- the reaction 2 Ni(CH2CHCH2)Cp(g) + 6 Al(CH3)2Cl(g) → Ni2Al3(s) + 3 Al(CH3)Cl2(g) + 7 C2H2(g) + 11 CH3(g): RPBE//rev-vdW-DF2 (remark: this method missed its lab check, putting depositions too far uphill) electronic contribution to the reaction energy 27.83 eV, ΔG_rxn (200 °C, each gas at 1 bar) 17.20 eV, ΔG_rxn (300 °C, each gas at 1 bar) 15.31 eV, ΔG_rxn (400 °C, each gas at 1 bar) 13.42 eV
- reaction Ni(acac)2(g) + 6 (CH3)2NNH2(g) → Ni(s) + 3 C2H2(g) + 12 HCN(g) + 4 CO(g) + 22 H2(g), acac: acetylacetonate: RPBE//rev-vdW-DF2 (remark: this method missed its lab check, putting depositions too far uphill) electronic contribution to the reaction energy 26.56 eV, ΔG_rxn (200 °C, each gas at 1 bar) -2.28 eV, ΔG_rxn (300 °C, each gas at 1 bar) -7.05 eV, ΔG_rxn (400 °C, each gas at 1 bar) -11.87 eV
- reaction 1/2 [Cu(Me-amd)]2(g) + 1/4 O2(g) → Cu(s) + 2/3 HMe-amd(g) + 1/3 CH3NC(CH3)NCO(g) + 1/6 H2O(g), HMe-amd: N,N'-dimethylacetamidine, Me-amd: N,N'-dimethylacetamidinate: r²SCAN+rVV10//rev-vdW-DF2 (remark: this method missed its lab check, putting depositions too far uphill) electronic contribution to the reaction energy -1.35 eV, ΔG_rxn (200 °C, each gas at 1 bar) -1.77 eV, ΔG_rxn (300 °C, each gas at 1 bar) -1.86 eV, ΔG_rxn (400 °C, each gas at 1 bar) -1.94 eV
- reaction 11/3 Al(CH3CH(CH2)CH3)3(g) + 1/2 [NiCl2]2(g) → NiAl3(s) + 2/3 AlCl3(g) + 11 CH3C(CH2)CH3(g) + 11/2 H2(g): optB88-vdW//rev-vdW-DF2 (remark: this method missed its lab check, putting depositions too far uphill) electronic contribution to the reaction energy 3.51 eV, ΔG_rxn (200 °C, each gas at 1 bar) -6.98 eV, ΔG_rxn (300 °C, each gas at 1 bar) -8.83 eV, ΔG_rxn (400 °C, each gas at 1 bar) -10.69 eV
- reaction 2 MoOCl4(g) + 21/2 SiH2Cl2(g) → MoSi2(s) + MoO2Cl2(g) + 3/2 SiCl4(g) + 7 SiHCl3(g) + 7 H2(g): r²SCAN+rVV10//rev-vdW-DF2 (remark: this method missed its lab check, putting depositions too far uphill) electronic contribution to the reaction energy -6.06 eV, ΔG_rxn (200 °C, each gas at 1 bar) -7.78 eV, ΔG_rxn (300 °C, each gas at 1 bar) -8.07 eV, ΔG_rxn (400 °C, each gas at 1 bar) -8.39 eV
- the reaction RuCp2(g) + 15/2 O3(g) → Ru(s) + 10 CO2(g) + 5/2 H2(g) + 5/2 H2O(g): rev-vdW-DF2 (remark: this method missed its lab check, putting depositions too far uphill) electronic contribution to the reaction energy -56.53 eV, ΔG_rxn (200 °C, each gas at 1 bar) -60.71 eV, ΔG_rxn (300 °C, each gas at 1 bar) -61.57 eV, ΔG_rxn (400 °C, each gas at 1 bar) -62.43 eV
- reaction MoCp2Cl2(g) + 10/9 O3(g) → Mo(s) + 4/3 CpH(g) + 10/3 CO(g) + 2 HCl(g): RPBE//rev-vdW-DF2 (remark: this method missed its lab check, putting depositions too far uphill) electronic contribution to the reaction energy -4.34 eV, ΔG_rxn (200 °C, each gas at 1 bar) -8.25 eV, ΔG_rxn (300 °C, each gas at 1 bar) -8.97 eV, ΔG_rxn (400 °C, each gas at 1 bar) -9.69 eV
- reaction 1/2 [RuCl2(CO)3]2(g) + 3 [Al(CH3)2Cl]2(g) → RuAl2(s) + 4 Al(CH3)Cl2(g) + 3 CO(g) + 8 CH3(g): optB88-vdW//rev-vdW-DF2 (remark: this method missed its lab check, putting depositions too far uphill) electronic contribution to the reaction energy 17.75 eV, ΔG_rxn (200 °C, each gas at 1 bar) 8.48 eV, ΔG_rxn (300 °C, each gas at 1 bar) 6.78 eV, ΔG_rxn (400 °C, each gas at 1 bar) 5.11 eV
- reaction Rh(acac)(CO)2(g) + 3 HCOOH(g) → Rh(s) + 10 CO(g) + 13/2 H2(g), acac: acetylacetonate: optB88-vdW//rev-vdW-DF2 (remark: this method missed its lab check, putting depositions too far uphill) electronic contribution to the reaction energy 11.25 eV, ΔG_rxn (200 °C, each gas at 1 bar) 1.09 eV, ΔG_rxn (300 °C, each gas at 1 bar) -0.64 eV, ΔG_rxn (400 °C, each gas at 1 bar) -2.38 eV
- the reaction MoF6(g) + 3/2 N2H4(g) → MoN(s) + N2(g) + 6 HF(g): r²SCAN+rVV10//rev-vdW-DF2 (remark: this method missed its lab check, putting depositions too far uphill) electronic contribution to the reaction energy 0.28 eV, ΔG_rxn (200 °C, each gas at 1 bar) -3.00 eV, ΔG_rxn (300 °C, each gas at 1 bar) -3.61 eV, ΔG_rxn (400 °C, each gas at 1 bar) -4.22 eV
- W(CH3)6 (g) + 3 N2H4 (g) = W (s) + 6 HCN (g) + 12 H2 (g): r²SCAN+rVV10//rev-vdW-DF2 (remark: this method missed its lab check, putting depositions too far uphill) electronic contribution to the reaction energy 7.87 eV, ΔG_rxn (200 °C, each gas at 1 bar) -3.51 eV, ΔG_rxn (300 °C, each gas at 1 bar) -5.32 eV, ΔG_rxn (400 °C, each gas at 1 bar) -7.16 eV
- the reaction ScCp2Cl(g) + 5/2 SiH3N(CH3)2(g) → ScSi(s) + 25/4 C2H4(g) + SiH3Cl(g) + 5/2 HCN(g) + 1/2 SiH4(g): r²SCAN+rVV10//rev-vdW-DF2 (remark: this method missed its lab check, putting depositions too far uphill) electronic contribution to the reaction energy 9.08 eV, ΔG_rxn (200 °C, each gas at 1 bar) 3.60 eV, ΔG_rxn (300 °C, each gas at 1 bar) 2.56 eV, ΔG_rxn (400 °C, each gas at 1 bar) 1.53 eV
- reaction Co(Me-amd)2(g) + 8 N2O(g) → Co(s) + 4 CO2(g) + 4 HCN(g) + 7 H2(g) + 8 N2(g), Me-amd: N,N'-dimethylacetamidinate: optB88-vdW//rev-vdW-DF2 (remark: this method missed its lab check, putting depositions too far uphill) electronic contribution to the reaction energy -12.47 eV, ΔG_rxn (200 °C, each gas at 1 bar) -23.57 eV, ΔG_rxn (300 °C, each gas at 1 bar) -25.46 eV, ΔG_rxn (400 °C, each gas at 1 bar) -27.38 eV
- deposition of TiSi2(s) from TiI4(g) and 6 SiHCl3(g), releasing 4 SiCl3I(g) and 6 HCl(g): optB88-vdW//rev-vdW-DF2 (remark: this method missed its lab check, putting depositions too far uphill) electronic contribution to the reaction energy 5.66 eV, ΔG_rxn (200 °C, each gas at 1 bar) 3.88 eV, ΔG_rxn (300 °C, each gas at 1 bar) 3.53 eV, ΔG_rxn (400 °C, each gas at 1 bar) 3.18 eV
- the reaction TaH3Cp2(g) + 6 SiH2I2(g) → TaSi2(s) + cyclo[CH(SiH3)CHCHCHCH](g) + 3 SiI4(g) + 5/3 CH3CCH(g) + 31/6 H2(g): rev-vdW-DF2 (remark: this method missed its lab check, putting depositions too far uphill) electronic contribution to the reaction energy 1.40 eV, ΔG_rxn (200 °C, each gas at 1 bar) -0.78 eV, ΔG_rxn (300 °C, each gas at 1 bar) -1.21 eV, ΔG_rxn (400 °C, each gas at 1 bar) -1.64 eV
- reaction Ni(dmap)2(g) + 2/3 Si3H8(g) → NiSi2(s) + Hdmap(g) + CH3N(CH3)CH2C(CH3)O(g) + 8/3 H2(g), Hdmap: 1-dimethylamino-2-propanol, dmap: 1-dimethylamino-2-propoxide: optB88-vdW//rev-vdW-DF2 (remark: this method missed its lab check, putting depositions too far uphill) electronic contribution to the reaction energy -0.98 eV, ΔG_rxn (200 °C, each gas at 1 bar) -3.21 eV, ΔG_rxn (300 °C, each gas at 1 bar) -3.63 eV, ΔG_rxn (400 °C, each gas at 1 bar) -4.06 eV
- reaction Hf(CH3)2Cp2(g) + 2 SiH2Cl2(g) → HfSi(s) + 2 CpH(g) + SiHCl3(g) + 1/2 C2H4(g) + CH4(g) + HCl(g): r²SCAN+rVV10//rev-vdW-DF2 (remark: this method missed its lab check, putting depositions too far uphill) electronic contribution to the reaction energy 1.48 eV, ΔG_rxn (200 °C, each gas at 1 bar) -0.05 eV, ΔG_rxn (300 °C, each gas at 1 bar) -0.38 eV, ΔG_rxn (400 °C, each gas at 1 bar) -0.69 eV
- the reaction Co(iPr-amd)2(g) + 2 SiH3Cl(g) → CoSi2(s) + 4 CH3CCH(g) + 2 CH3CN(g) + 8 H2(g) + N2(g) + 2 HCl(g), iPr-amd: N,N'-diisopropylacetamidinate: optB88-vdW//rev-vdW-DF2 (remark: this method missed its lab check, putting depositions too far uphill) electronic contribution to the reaction energy 12.44 eV, ΔG_rxn (200 °C, each gas at 1 bar) 0.78 eV, ΔG_rxn (300 °C, each gas at 1 bar) -1.24 eV, ΔG_rxn (400 °C, each gas at 1 bar) -3.26 eV
- the reaction Ru(hfac)2(CO)2(g) → Ru(s) + 13/2 C(s) + 5/2 CF4(g) + 3 CO2(g) + 2 HF(g), hfac: hexafluoroacetylacetonate: RPBE//rev-vdW-DF2 (remark: this method missed its lab check, putting depositions too far uphill) electronic contribution to the reaction energy -4.92 eV, ΔG_rxn (200 °C, each gas at 1 bar) -9.56 eV, ΔG_rxn (300 °C, each gas at 1 bar) -10.45 eV, ΔG_rxn (400 °C, each gas at 1 bar) -11.33 eV
- reaction Pt(CH3)2(cod)(g) + 10 N2H4(g) → Pt(s) + 10 HCN(g) + 9 H2(g) + 10 NH3(g), cod: 1,5-cyclooctadiene: RPBE//rev-vdW-DF2 (remark: this method missed its lab check, putting depositions too far uphill) electronic contribution to the reaction energy 0.63 eV, ΔG_rxn (200 °C, each gas at 1 bar) -14.84 eV, ΔG_rxn (300 °C, each gas at 1 bar) -17.43 eV, ΔG_rxn (400 °C, each gas at 1 bar) -20.06 eV
- the reaction 5 MoI4(g) + 3 SiCl4(g) + 6 H2(g) → Mo5Si3(s) + 10 I2(g) + 12 HCl(g): r²SCAN+rVV10//rev-vdW-DF2 (remark: this method missed its lab check, putting depositions too far uphill) electronic contribution to the reaction energy 13.86 eV, ΔG_rxn (200 °C, each gas at 1 bar) 9.03 eV, ΔG_rxn (300 °C, each gas at 1 bar) 8.06 eV, ΔG_rxn (400 °C, each gas at 1 bar) 7.11 eV
- the reaction Ir(CH2CHCH2)3(g) → Ir(s) + 3 CH2CCH2(g) + 3/2 H2(g): RPBE//rev-vdW-DF2 (remark: this method missed its lab check, putting depositions too far uphill) electronic contribution to the reaction energy 2.78 eV, ΔG_rxn (200 °C, each gas at 1 bar) -0.44 eV, ΔG_rxn (300 °C, each gas at 1 bar) -1.00 eV, ΔG_rxn (400 °C, each gas at 1 bar) -1.55 eV
- reaction 1/2 [Cu(Me-amd)]2(g) + 7/6 [AlCl3]2(g) + 7/2 H2(g) → CuAl2(s) + 1/3 AlH2(Me-amd)(g) + 2/3 CH3CHNCH3(g) + 2/3 HCN(g) + 7 HCl(g), Me-amd: N,N'-dimethylacetamidinate: RPBE//rev-vdW-DF2 (remark: this method missed its lab check, putting depositions too far uphill) electronic contribution to the reaction energy 7.66 eV, ΔG_rxn (200 °C, each gas at 1 bar) 4.78 eV, ΔG_rxn (300 °C, each gas at 1 bar) 4.22 eV, ΔG_rxn (400 °C, each gas at 1 bar) 3.67 eV
- overall reaction Ni(CO)4 (g) + 2SiH3Cl (g) → NiSi (s) + SiH2Cl2 (g) + 4CO (g) + 2H2 (g): optB88-vdW//rev-vdW-DF2 (remark: this method missed its lab check, putting depositions too far uphill) electronic contribution to the reaction energy 1.65 eV, ΔG_rxn (200 °C, each gas at 1 bar) -0.98 eV, ΔG_rxn (300 °C, each gas at 1 bar) -1.47 eV, ΔG_rxn (400 °C, each gas at 1 bar) -1.97 eV
- reaction 4 HfCpCl3(g) + 1/2 H2(g) + 2 SiH4(g) → HfSi2(s) + 3 HfCl4(g) + 17/2 C2H2(g) + 3 CH4(g): RPBE//rev-vdW-DF2 (remark: this method missed its lab check, putting depositions too far uphill) electronic contribution to the reaction energy 15.30 eV, ΔG_rxn (200 °C, each gas at 1 bar) 8.84 eV, ΔG_rxn (300 °C, each gas at 1 bar) 7.55 eV, ΔG_rxn (400 °C, each gas at 1 bar) 6.26 eV
- reaction 10 HfCp2Cl2(g) + 2 Si2Cl6(g) + 57/2 H2(g) → Hf5Si4(s) + 5 HfCl4(g) + 85/2 C2H2(g) + 15 CH4(g) + 12 HCl(g): rev-vdW-DF2 (remark: this method missed its lab check, putting depositions too far uphill) electronic contribution to the reaction energy 97.83 eV, ΔG_rxn (200 °C, each gas at 1 bar) 66.15 eV, ΔG_rxn (300 °C, each gas at 1 bar) 59.75 eV, ΔG_rxn (400 °C, each gas at 1 bar) 53.39 eV